DFT results

At the r2SCAN+rVV10 level, C10H6Cu3N16O4 (No. 14) shows a maximum local spin magnetic moment μ_spin within a sphere of 0.59 μB and an energy change from the most favourable altermagnetic order to the most favourable competing order of -4.7 meV per magnetic atom.
According to DFT (r2SCAN), Ti4ZnC2 (Cmcm) has a second-order elastic constant C11 of 347 GPa, a second-order elastic constant C12 of 115 GPa, a second-order elastic constant C13 of 92.0 GPa, a second-order elastic constant C22 of 291 GPa, a second-order elastic constant C23 of 108 GPa and a second-order elastic constant C33 of 303 GPa.
According to DFT (r2SCAN), MgRuRhSi (F-43m) has a calculated energy gap of 0.00 eV.
At the DFT (r2SCAN) level, Al7Cu16Yb6 (No. 225) shows a cell volume per atom of 15.7 Å3/atom.